* orthorhombic Ti2PtAl3 (space group Cmmm): HSE06 hybrid DFT atomic volume 15.3 Å3/atom
* monoclinic K2SrCdNiS4 (space group Cm): HSE06 hybrid DFT (remark: doubtful: it includes the strain energy of another functional's geometry) E_mix (ref. K2SrCd2S4 and K2SrNi2S4, both C2/m) -17.68 meV/atom
* monoclinic Sr2ZrPbO6 (space group P2_1/c): DFT-LDA calculated E_gap 2.39 eV
* rhombohedral ordered In0.75Ga0.125Al0.125Sb (space group R3m): PET-OMAD-S (machine-learned potential) (remark: without LO-TO splitting) highest phonon wavenumber at q = 0 (without LO–TO splitting) 308 1/cm
* tetragonal ZnIn2SnN4 (space group I-4), strained +2.25% in shear between [100] and [001]: DFT (PBEsol) frequency of the lowest Γ-point optical mode (negative values denote imaginary frequencies) 123.9 1/cm
* In2Ga2PSb3 (space group Cm), at 6 GPa: HSE06 hybrid DFT calculated E_gap 1.20 eV
* tetragonal LiIn2SbS2 (space group I-4m2): PET-OMat-S (machine-learned potential) modulus of rigidity (Hill average) 17.60 GPa, E_VRH 45.13 GPa, elastic constant C11 75.86 GPa, elastic constant C12 15.75 GPa, elastic constant C13 26.15 GPa, elastic constant C33 36.61 GPa
* BaCu2 (space group P6/mmm): r2SCAN meta-GGA enthalpy of formation 0.01 eV/atom
* hexagonal TiIrGe (space group P-6m2), uniaxially strained by +1.5% along [0001]: optB88-vdW D(E) averaged from about 0.2 eV below to about 0.2 eV above EF 0.745 states/eV per atom, average band velocity magnitude at EF 3.779 10⁵ m/s, energy relative to the unstrained structure 3.573 meV/atom, uniaxial stress (tension positive) 4.198 GPa
* trigonal Ga2AlPSb2 (space group P3m1): MS-PBEl enthalpy of formation -0.17 eV/atom
* CdAlInO4 (space group Imma): DFT (PBEsol) average electronic part of the relative permittivity 4.471, mean long-wavelength refractive index 2.115
* Sc2InGaN4 (space group Cmmm), +3.6% biaxial strain in the (100) plane: DFT (PBEsol) energy relative to the unstrained structure 36.34 meV/atom, average in-plane stress (tensile positive) 14.01 GPa